Relaxed structures from a DFT study of Zn on Ga's site next to interstitial H in GaN (P63mc)

They can include metastable forms and reference structures, such as a clean host or a free molecule. Learned potentials proposed many of the starting structures, and made any amorphous part.

A periodic cell (Ga77HN78Zn), relaxed in HSE06:
157
Lattice="11.1469 -2.7582 5.178 -1.5924 -8.2745 10.356 6.3697 -5.5163 -10.356" pbc="T T T"
N 7.964 -6.438 -8.405
Ga 6.37 -7.352 -7.771
N 6.37 -7.351 -5.823
N 9.557 -7.354 -5.812
N 12.743 -7.351 -5.826
N 4.778 -4.594 -5.816
Ga 6.361 -9.189 -5.194
Ga 9.557 -9.192 -5.172
Ga 4.782 -6.433 -5.179
Ga 7.957 -6.43 -5.194
Ga 11.156 -6.43 -5.195
N 12.761 -9.185 -3.25
N 6.347 -9.186 -3.249
N 9.555 -9.193 -3.202
N 15.928 -9.193 -3.23
N 4.777 -6.433 -3.226
N 7.945 -6.421 -3.249
N 11.165 -6.422 -3.249
N 3.18 -3.68 -3.226
N 6.365 -3.674 -3.227
Ga 4.767 -10.113 -2.59
Ga 7.91 -10.142 -2.639
Ga 11.199 -10.143 -2.638
Ga 14.34 -10.109 -2.585
Ga 6.369 -7.354 -2.594
Ga 12.742 -7.354 -2.594
Ga 15.925 -7.354 -2.592
Ga 9.555 -7.295 -2.638
Ga 4.775 -4.595 -2.59
Ga 7.953 -4.592 -2.584
N 7.875 -10.162 -0.695
N 11.235 -10.163 -0.694
N 9.555 -7.254 -0.694
N 6.363 -12.884 -0.637
N 4.761 -10.112 -0.638
N 14.347 -10.11 -0.634
Zn 9.555 -9.194 -0.628
N 3.185 -7.353 -0.636
N 6.371 -7.356 -0.64
N 12.739 -7.356 -0.639
N 4.775 -4.597 -0.637
N 7.951 -4.585 -0.633
N 11.156 -4.588 -0.631
N 3.185 -1.84 -0.637
Ga 4.777 -11.952 -0.007
Ga 14.329 -11.951 -0.004
Ga 7.956 -11.947 -0.012
Ga 11.15 -11.948 -0.009
Ga 6.369 -9.201 -0.011
Ga 12.739 -9.2 -0.008
Ga 4.782 -6.437 -0.004
Ga 7.968 -6.435 -0.01
Ga 11.142 -6.436 -0.007
Ga 14.329 -6.438 -0.002
Ga 3.185 -3.677 -0.001
Ga 6.364 -3.674 -0.001
Ga 9.555 -3.682 -0.003
Ga 1.591 -0.923 -0.003
H 9.55 -9.195 1.21
N 4.777 -11.951 1.949
N 7.959 -11.948 1.95
N 3.182 -9.194 1.95
N 9.553 -14.705 1.952
N 14.325 -11.95 1.951
N 11.146 -11.949 1.952
N 6.37 -9.197 1.951
N 12.737 -9.196 1.954
N 1.597 -6.432 1.964
N 4.782 -6.437 1.952
N 7.965 -6.437 1.951
N 11.144 -6.439 1.955
N 3.186 -3.677 1.953
N 6.366 -3.677 1.953
N 9.555 -3.68 1.952
N 9.552 -9.195 2.217
Ga 6.367 -12.874 2.582
Ga 9.552 -12.866 2.586
Ga 12.738 -12.877 2.585
Ga 4.771 -10.113 2.585
Ga 7.907 -10.144 2.646
Ga 11.2 -10.144 2.646
Ga 14.337 -10.112 2.587
Ga 3.189 -7.358 2.585
Ga 6.374 -7.358 2.586
Ga 12.737 -7.357 2.591
Ga 9.554 -7.294 2.647
Ga 1.597 -4.594 2.596
Ga 4.777 -4.598 2.588
Ga 7.96 -4.593 2.582
Ga 11.149 -4.595 2.587
Ga 3.187 -1.839 2.588
Ga 6.37 -1.836 2.58
N 14.331 -15.631 4.539
N 6.369 -12.867 4.535
N 9.553 -12.863 4.538
N 12.734 -12.872 4.54
N 1.594 -10.114 4.543
N 4.777 -10.111 4.54
N 3.187 -7.36 4.533
N 6.376 -7.359 4.539
N 12.738 -7.355 4.546
N 1.595 -4.594 4.549
N 4.778 -4.597 4.544
N 7.965 -4.599 4.534
N 11.147 -4.602 4.542
N 7.95 -10.121 4.581
N 11.159 -10.118 4.581
N 9.554 -7.343 4.582
Ga 12.742 -14.711 5.175
Ga 7.959 -11.962 5.194
Ga 11.147 -11.961 5.193
Ga 14.325 -11.952 5.174
Ga 4.776 -11.95 5.176
Ga 3.184 -9.196 5.178
Ga 6.361 -9.192 5.194
Ga 9.553 -9.195 5.191
Ga 12.749 -9.19 5.194
Ga 1.594 -6.443 5.162
Ga 4.779 -6.445 5.162
Ga 7.954 -6.429 5.193
Ga 11.153 -6.432 5.194
Ga 6.378 -3.672 5.16
Ga 9.556 -3.678 5.173
N 12.742 -14.709 7.128
N 7.962 -11.959 7.142
N 11.149 -11.952 7.139
N 3.183 -9.196 7.13
N 6.368 -9.198 7.141
N 9.553 -9.195 7.139
N 1.589 -6.458 7.108
N 4.78 -6.458 7.108
N 7.957 -6.433 7.14
N 11.15 -6.436 7.142
Ga 9.56 -12.869 7.776
Ga 12.741 -12.873 7.77
Ga 1.592 -10.115 7.766
Ga 4.773 -10.113 7.771
Ga 7.961 -10.117 7.772
Ga 11.148 -10.113 7.767
Ga -0.003 -7.362 7.767
Ga 3.184 -7.357 7.763
Ga 6.37 -7.362 7.776
Ga 9.552 -7.355 7.768
N 4.773 -10.11 9.723
N 7.964 -10.117 9.722
N 11.147 -10.112 9.717
N 3.183 -7.352 9.716
N 6.374 -7.368 9.724
N 9.551 -7.357 9.717
Ga 11.15 -11.949 10.356
Ga 3.182 -9.188 10.353
Ga 6.372 -9.199 10.354
Ga 9.555 -9.195 10.355
N 11.147 -11.956 12.308
N 6.371 -9.197 12.306
N 9.554 -9.194 12.308
Ga 7.963 -10.115 12.942

A periodic cell (Ga77HN78Zn), relaxed in DD-r2SCAN (18.4% exact exchange):
157
Lattice="11.0986 -2.7462 5.1569 -1.5855 -8.2385 10.3138 6.342 -5.4924 -10.3138" pbc="T T T"
N 7.929 -6.41 -8.369
Ga 6.342 -7.32 -7.737
N 6.342 -7.319 -5.798
N 9.515 -7.322 -5.787
N 12.688 -7.319 -5.801
N 4.757 -4.574 -5.791
Ga 6.333 -9.149 -5.171
Ga 4.761 -6.404 -5.156
Ga 7.922 -6.402 -5.171
Ga 11.107 -6.402 -5.172
Ga 9.515 -9.152 -5.148
N 9.513 -9.153 -3.187
N 15.859 -9.152 -3.216
N 6.319 -9.145 -3.234
N 12.705 -9.145 -3.235
N 4.756 -6.405 -3.211
N 7.91 -6.393 -3.234
N 11.116 -6.394 -3.234
N 3.166 -3.664 -3.211
N 6.337 -3.658 -3.213
Ga 4.746 -10.068 -2.578
Ga 7.876 -10.097 -2.625
Ga 11.149 -10.098 -2.624
Ga 14.277 -10.065 -2.572
Ga 6.341 -7.322 -2.581
Ga 9.513 -7.264 -2.624
Ga 12.686 -7.322 -2.581
Ga 15.856 -7.322 -2.58
Ga 4.754 -4.575 -2.578
Ga 7.918 -4.572 -2.571
N 7.839 -10.118 -0.691
N 11.186 -10.119 -0.689
N 9.513 -7.222 -0.689
N 6.335 -12.828 -0.633
N 4.74 -10.068 -0.634
N 14.285 -10.066 -0.63
Zn 9.512 -9.154 -0.619
N 3.171 -7.321 -0.632
N 6.343 -7.324 -0.636
N 12.683 -7.324 -0.635
N 4.753 -4.577 -0.633
N 7.916 -4.565 -0.629
N 11.107 -4.568 -0.627
N 3.171 -1.832 -0.633
Ga 4.756 -11.899 -0.005
Ga 7.921 -11.895 -0.009
Ga 11.101 -11.896 -0.006
Ga 14.266 -11.899 -0.002
Ga 6.34 -9.16 -0.009
Ga 12.683 -9.159 -0.006
Ga 4.76 -6.409 -0.002
Ga 7.932 -6.407 -0.008
Ga 11.094 -6.408 -0.005
Ga 14.267 -6.41 0
Ga 3.171 -3.661 0.001
Ga 6.336 -3.658 0.001
Ga 9.513 -3.666 -0.001
Ga 1.584 -0.919 -0.001
H 9.511 -9.154 1.202
N 9.511 -14.641 1.945
N 4.756 -11.899 1.942
N 7.924 -11.897 1.943
N 11.097 -11.897 1.946
N 14.262 -11.898 1.944
N 3.167 -9.154 1.943
N 6.341 -9.157 1.944
N 12.682 -9.155 1.948
N 4.76 -6.409 1.945
N 7.93 -6.409 1.945
N 11.095 -6.41 1.948
N 3.172 -3.661 1.947
N 6.337 -3.661 1.946
N 9.513 -3.664 1.945
N 1.589 -6.403 1.957
N 9.511 -9.155 2.205
Ga 6.338 -12.818 2.573
Ga 9.51 -12.81 2.577
Ga 12.683 -12.821 2.577
Ga 4.749 -10.069 2.576
Ga 7.872 -10.1 2.635
Ga 11.151 -10.1 2.636
Ga 14.274 -10.068 2.578
Ga 3.174 -7.325 2.576
Ga 6.345 -7.326 2.577
Ga 9.512 -7.262 2.636
Ga 12.682 -7.324 2.583
Ga 1.589 -4.573 2.588
Ga 4.755 -4.578 2.58
Ga 7.924 -4.573 2.573
Ga 11.101 -4.575 2.578
Ga 3.172 -1.831 2.579
Ga 6.341 -1.828 2.572
N 14.268 -15.563 4.522
N 6.341 -12.811 4.518
N 9.511 -12.808 4.521
N 12.678 -12.816 4.522
N 1.587 -10.07 4.526
N 4.756 -10.067 4.522
N 3.173 -7.328 4.516
N 6.348 -7.327 4.521
N 12.682 -7.323 4.529
N 1.588 -4.574 4.532
N 4.757 -4.577 4.527
N 7.93 -4.579 4.517
N 11.098 -4.582 4.525
N 7.916 -10.076 4.562
N 11.11 -10.074 4.563
N 9.512 -7.311 4.563
Ga 1.586 -6.415 5.143
Ga 4.757 -6.417 5.143
Ga 6.35 -3.656 5.141
Ga 12.686 -14.647 5.156
Ga 4.755 -11.898 5.157
Ga 7.924 -11.91 5.174
Ga 11.098 -11.908 5.173
Ga 14.262 -11.9 5.155
Ga 3.17 -9.156 5.158
Ga 6.333 -9.152 5.174
Ga 9.511 -9.155 5.171
Ga 12.693 -9.149 5.174
Ga 7.919 -6.401 5.173
Ga 11.104 -6.404 5.175
Ga 9.514 -3.662 5.154
N 12.686 -14.645 7.101
N 7.926 -11.907 7.114
N 11.1 -11.9 7.111
N 3.168 -9.156 7.102
N 6.339 -9.158 7.113
N 9.511 -9.155 7.11
N 1.581 -6.429 7.08
N 4.759 -6.43 7.08
N 7.922 -6.405 7.112
N 11.101 -6.408 7.114
Ga 9.518 -12.813 7.746
Ga 12.685 -12.817 7.74
Ga 1.584 -10.071 7.736
Ga 4.751 -10.069 7.741
Ga 7.926 -10.073 7.742
Ga 11.099 -10.068 7.738
Ga -0.004 -7.33 7.738
Ga 3.169 -7.325 7.733
Ga 6.342 -7.329 7.746
Ga 9.51 -7.323 7.738
N 4.751 -10.066 9.684
N 7.929 -10.073 9.684
N 11.098 -10.068 9.678
N 3.169 -7.32 9.678
N 6.346 -7.336 9.686
N 9.509 -7.325 9.679
Ga 11.101 -11.897 10.315
Ga 6.344 -9.16 10.314
Ga 9.513 -9.155 10.314
Ga 3.168 -9.148 10.313
N 11.098 -11.904 12.26
N 6.343 -9.157 12.258
N 9.512 -9.154 12.259
Ga 7.928 -10.071 12.891
